{"formula": "hydrogenated amorphous SiC with 42 atomic percent hydrogen (simulated as Si40C44H60)", "case": "one He atom, diffusion bottleneck in a single cell, its center 1.22 Å from the closest atom of the guest-free glass, closest contact d(He–H) = 2.04 Å", "xc": "transition-state theory on r2SCAN+rVV10", "remark": "not checked against measurements; the glass is a bond-switching model; uncertain by an order of magnitude or more; a real film may be far more permeable", "base-10 logarithm of the gas permeability of that cell in mol/(m·s·Pa) at 25 °C in the dilute limit": -18.3, "base-10 logarithm of the gas permeability of that cell in mol/(m·s·Pa) at 200 °C in the dilute limit": -16.4, "base-10 logarithm of the gas permeability of that cell in mol/(m·s·Pa) at 400 °C in the dilute limit": -15.4}